Calculations on the gas-phase electron-impact dissociative ionization e + WF$_2$Cl$_3$ → WF$_2$Cl$_2$⁺ + Cl + 2e with CCSD(T)//ωB97X-D3(BJ) (remark: not checked against measurements) yield a thermodynamic threshold (T = 0 K) of 11.55 eV.

Calculations on the gas-phase dissociative ionization e⁻ + AlCl(OiPr) → AlCl⁺ + OiPr + 2 e⁻ with CCSD(T)//ωB97X-D3(BJ) (remark: not checked against measurements) yield a thermodynamic threshold (T = 0 K) of 12.17 eV.

Calculations on the gas-phase dissociative ionization e⁻ + SnMe3(CH2Ph) → SnMe2(CH2Ph) + CH3⁺ + 2 e⁻ with ωB97M-V//ωB97X-D3(BJ) (remark: not checked against measurements) yield a thermodynamic threshold (T = 0 K) of 12.69 eV.

With ωB97M-V//ωB97X-D3(BJ), we obtain for the gas-phase dissociative ionization e⁻ + MoFCl3 → MoCl3⁺ + F + 2 e⁻ (remark: not checked against measurements) a thermodynamic threshold (T = 0 K) of 13.68 eV.

With ωB97M-V//ωB97X-D3(BJ), we obtain for the electron-induced dipolar dissociation of gaseous GeCl$_3$I into I⁻ and GeCl$_3$⁺ (remark: not checked against measurements) a thermodynamic threshold (T = 0 K) of 7.99 eV.

With B2GP-PLYP-D3(BJ)//ωB97X-D3(BJ), we obtain for the ionizing collision of an electron with a free RuHF₃ molecule producing RuF₃ + H⁺ + 2e (remark: not checked against measurements; a ground state's spin is unsure) a thermodynamic threshold (T = 0 K) of 15.80 eV.

With PBE0-D3(BJ)//ωB97X-D3(BJ), we obtain for the gas-phase dissociative electron attachment e⁻ + OsMe → Os + CH3⁻ (remark: not checked against measurements) a thermodynamic threshold (T = 0 K) of 2.69 eV.

With PBE0-D3(BJ)//ωB97X-D3(BJ), we obtain for the gas-phase ion-pair formation e⁻ + EtCHO → CH3CH2CO⁺ + H⁻ + e⁻ (parent molecule: propanal) (remark: not checked against measurements) a thermodynamic threshold (T = 0 K) of 9.92 eV.

With PBE0-D3(BJ)//ωB97X-D3(BJ), we obtain for the gas-phase dissociative electron attachment e⁻ + SnF2Br → SnFBr + F⁻ (remark: not checked against measurements) a thermodynamic threshold (T = 0 K) of -0.43 eV.

Calculations on the gas-phase dissociative electron attachment e⁻ + Ru(CO)3(thf) → Ru(CO)2(thf)⁻ + CO (thf: tetrahydrofuran) with r²SCAN-D4//ωB97X-D3(BJ) (remark: not checked against measurements) yield a thermodynamic threshold (T = 0 K) of 1.09 eV.

Calculations on dissociative electron attachment to gas-phase Ru(OH)$_4$ producing Ru(OH)$_3$⁻ and OH with ωB97M-V//ωB97X-D3(BJ) (remark: not checked against measurements; a ground state's spin is unsure) yield a thermodynamic threshold (T = 0 K) of 1.43 eV.

Calculations on the gas-phase dissociative ionization e⁻ + InMe(AsH3) → In(AsH3) + CH3⁺ + 2 e⁻ with r²SCAN-D4//ωB97X-D3(BJ) (remark: not checked against measurements) yield a thermodynamic threshold (T = 0 K) of 12.19 eV.